We ran r2SCAN on Cu substituting for Al at the Σ3 (111)[1-10] symmetric tilt grain boundary in CsCl-type NiAl (substituting on the most open Al site, one solute atom per 0.57 nm²) (remark: not checked against measurements) and found that its impurity segregation energy with respect to a substitutional lattice site in bulk NiAl (negative if bound) is 0.16 eV.
We ran r²SCAN+rVV10 on a single Cu adatom on a 1-ML pseudomorphic Ru overlayer on Rh(111) (remark: not checked against measurements; the program warned about an electronic state; the slab's magnetism may be an artefact; the added element's arrangement is assumed) and found that its adatom migration barrier for hopping in the most favourable direction is 0.120 eV.